Computed values

At the transition-state theory on r2SCAN-D4//PBE0-D3(BJ) level, the gas-phase reaction RhCp(C2H4)2 + H2 → RhH(C2H4)2 + CpH (remark: not checked against measurements; the saddle lies below the separated products; oxidative addition wasn't searched) shows a log10(k′/s⁻¹), with k′ the pseudo-first-order rate constant at 100 Pa co-reactant and 200 °C of -12.4, a log10(k′/s⁻¹), with k′ the pseudo-first-order rate constant at 100 Pa co-reactant and 300 °C of -9.6 and a log10(k′/s⁻¹), with k′ the pseudo-first-order rate constant at 100 Pa co-reactant and 400 °C of -7.6.

At the DFT-r2SCAN level, missing O atom near the interface of amorphous HfO2 with amorphous Al2O3 (0.1 Å into the amorphous Al2O3 from interface 1, total charge 0, reaction: the O vacancy + H2 → 2 H on its cations) (remark: one path at one site in one model; more than one step, with one saddle converged; a lower spin state wasn't relaxed; not checked against measurements) shows an E_TS − E(site⁰) − E(H2, gas) of 0.62 eV.

At the DFT-r2SCAN level, a Zn atom (neighbours O at 1.93, 1.97 and 1.98 Å; nearest metal Ga at 2.93 Å; 1.94 Å from the defect) at an O vacancy (charge +1; the missing O was bonded to 1 In and 2 Zn; nearest metals Zn at 1.9 Å, Zn at 2.0 Å, In at 2.7 Å, Ga at 3.6 Å and Zn at 3.6 Å) in amorphous phase of InGaZnO4 (270 K/ps quench) (remark: a learned potential made the glass; this form is never the stable one in HSE06) shows a s contribution to the local spin moment in the PAW sphere of 0.056 electrons, a p component of the local spin magnetization in the PAW sphere of 0.047 electrons and a l = 2 spin population in the atom's PAW augmentation sphere of -0.001 electrons.

According to r2SCAN on HSE06 geometries, a boron-vacancy complex (B(Ge)–Vac(Ge)) in diamond-cubic germanium (at the measured lattice, charge 0, spin 1/2, about Cs symmetry, nucleus: Ge with 4 Ge at 2.45 to 2.48 Å, 5.95 Å from the atom with the most spin, mean of 2 alike) (remark: sensitive to the k-mesh) has a site spin magnetisation (Voronoi-cell integration) of 0.027 electrons.